Calculated properties

compound & symmetry & functional & remark & result \\
\hline
CaBiTi(PO4)3 & R3c & r2SCAN & - & energy above the convex hull 93 meV per atom; E$_{coh}$ per atom 5.52 eV/atom; mass density 4.04 g/cm3; DFT+SOC formation energy -2.525 eV/atom \\
Y$_{2}$CoPt$_{3}$Ga$_{4}$ & #115 & r2SCAN & - & elastic stiffness constant C$_{11}$ 135 GPa; elastic stiffness constant C$_{12}$ 119 GPa; elastic stiffness constant C$_{13}$ 118 GPa; elastic stiffness constant C$_{33}$ 177 GPa; elastic stiffness constant C$_{44}$ 41.9 GPa; elastic stiffness constant C$_{66}$ 38.7 GPa \\
SrMgAlSn$_{2}$ & #119 & r2SCAN & - & EFG tensor eigenvalue V$_{zz}$ for Sr 2.18 ×10²¹ V/m²; Sr quadrupolar asymmetry parameter η$_{Q}$ 0.00; abs(C$_{Q}$) for Sr 16.1 MHz; maximum strontium nuclear quadrupole resonance (NQR) frequency 2.68 MHz; EFG tensor eigenvalue V$_{zz}$ for Mg -0.18 ×10²¹ V/m²; Mg quadrupolar asymmetry parameter η$_{Q}$ 0.00 \\
Pt$_{2}$AuZn & #123 & r2SCAN & - & electronic DOS at the Fermi energy 0.35 per eV per atom \\
LaMgGa$_{2}$Al$_{2}$ & #164 & r2SCAN & - & theoretical energy band gap 0.00 eV \\
LiPdF5 & C2/c & r2SCAN & - & mean atomic volume 13.3 A^3/atom \\
Sr$_{3}$CaMn$_{2}$FeO$_{10}$ & #107 & r²SCAN+U & metallic, and in good metals electrons carry most of the heat & bulk-to-shear modulus ratio 1.62; longitudinal acoustic velocity 7.34 km s⁻¹; transverse speed of sound 4.27 km s⁻¹; mean sound velocity v$_{m}$ 4.74 km s⁻¹; θ$_{D}$ 622 K; theoretical minimum κ$_{L}$ 1.7 W/mK \\
Ba$_{6}$Co$_{7}$F$_{26}$ & #8 & r²SCAN+U & - & mean net atomic charge of Ba from Bader analysis 1.74 e; mean net atomic charge of Co from Bader analysis 1.53 e; mean net atomic charge of F from Bader analysis -0.81 e \\
barium platinate & #186 & r2SCAN & - & Ba 5p PDOS per atom integrated over occupied states 5.9; DOS-weighted average of E − E$_{VBM}$ over occupied Ba 5p states -11.86 eV; Pt 5d PDOS per atom integrated over occupied states 7.7; DOS-weighted average of E − E$_{VBM}$ over occupied Pt 5d states -3.93 eV; O 2p PDOS per atom integrated over occupied states 5.0; DOS-weighted average of E − E$_{VBM}$ over occupied O 2p states -3.38 eV \\
SrGe2 & P-3m1 & r2SCAN & - & elastic stiffness constant C$_{11}$ 105 GPa; elastic stiffness constant C$_{12}$ 33.6 GPa; elastic stiffness constant C$_{13}$ 30.3 GPa; elastic stiffness constant C$_{33}$ 76.4 GPa; elastic stiffness constant C$_{44}$ 41.6 GPa; elastic stiffness constant C$_{14}$ -17.5 GPa \\
Rb$_{2}$BeMnS$_{4}$ & #70 & r²SCAN+rVV10 & - & EFG tensor eigenvalue V$_{zz}$ for S 5.84 ×10²¹ V/m²; S quadrupolar asymmetry parameter η$_{Q}$ 0.12; abs(C$_{Q}$) for S 9.80 MHz; maximum sulfur nuclear quadrupole resonance (NQR) frequency 4.91 MHz \\
La2AgZn4Ga3 & P-4m2 & r2SCAN & - & La-5d N(E$_{F}$) per eV per La atom 0.75; La-4f N(E$_{F}$) per eV per La atom 0.080; Ag-4d N(E$_{F}$) per eV per Ag atom 0.055; Zn-3d N(E$_{F}$) per eV per Zn atom 0.012; Ga-4s N(E$_{F}$) per eV per Ga atom 0.024; Ga-4p N(E$_{F}$) per eV per Ga atom 0.34 \\
RbNaPtCl$_{6}$ & #149 & r²SCAN+rVV10 & - & minimum Pt–Cl interatomic distance 2.33 Å; minimum Na–Cl interatomic distance 2.74 Å; minimum Rb–Cl interatomic distance 3.23 Å \\
BaSrAg$_{5}$Al$_{5}$ & #38 & r2SCAN & - & ε$_{2}$ at 3 eV excluding the intraband (Drude) term 13; ε$_{2}$ at 5 eV excluding the intraband (Drude) term 4.3 \\
Ni$_{5}$GaP$_{2}$ & #71 & r2SCAN & - & real dielectric function ε$_{1}$(633 nm) -6.8; imaginary part of the dielectric function at 633 nm 13 \\
ZrReSi & #189 & r2SCAN & - & wavelength at the reflectance minimum 430 nm; reflectivity at the dip 50 % \\